Computed values

adsorbate-free Mo(110), C atom (bonded to H and 2 N) of intact adsorbed 1,2,4-triazole, coverage 0.89 per nm² by RPBE ΔSCF on r2SCAN+rVV10 geometries (remark: its lab check passed, but had no case like this) -> core-level C 1s binding energy (from the Fermi level, calibrated to one measured line) 285.72 eV